Simulation summary

r2SCAN+rVV10 run on W(CO)6 adsorbed on a free monolayer of WS2, coverage 0.72 per nm², intact finished: net Bader charge on the adsorbate = -0.03 e, vacuum level shift on adsorption = -0.03 eV
HISS run on quartz-type GeO2, fluorine substitutional on oxygen, spin magnetic moments of 0 and 1 μB in charge states +1 and 0, respectively (remark: one charge is never the lowest (negative U); one vibration describes it poorly; from an extrapolated curve; such values missed their lab check) finished: Huang Rhys factor (charge 0, from the geometry of charge +1) = 89
LAK ΔSCF on r2SCAN geometries run on amorphous In-Ga-Zn oxide (In:Ga:Zn = 3:1:1), In atom (neighbours O at 2.06, 2.08, 2.29 and 2.35 Å; H at 1.75 Å; nearest metal Zn at 3.14 Å; 1.75 Å from the defect) at an O vacancy holding one H (charge -1; as H on metal; the missing O was bonded to 4 In; nearest metals In at 2.1 Å, In at 2.1 Å, In at 2.5 Å, In at 2.6 Å and In at 2.8 Å) (remark: not checked against measurements; a learned potential made the glass; it may ionize in a larger cell; metals trap two of the electrons, and in HSE06 such forms are almost never as stable as charge +1; without the cell's charged background, about 0.2 eV higher per unit of positive charge) finished: core-level In 3d binding-energy shift (relative to its element's mean in the defect-free film) = -0.01 eV
PBE0-D3(BJ)/SMD//B3LYP-D4 run on the aqueous cleavage of the Ge-O bond of Ge(OGeH3)2(OH)-OGeH3 (a cluster model of GeO2) by F⁻, 3 further explicit waters, etchant at 1 mol/L, associative path (remark: this method missed its lab check; in ωB97M-V/SMD it lies below a neighboring minimum, so is no barrier from that side) finished: Gibbs energy of the third transition state relative to the separated reactants (Ge-O breaks, 25 °C) = 72.3 kJ/mol